First-principles data

Task: estimate the rev-vdW-DF2 result for CoH(PF3)3(ads) on CoSi2(110) with Co/Si termination.
Answer: adsorbate Co–H bond length 1.58 Å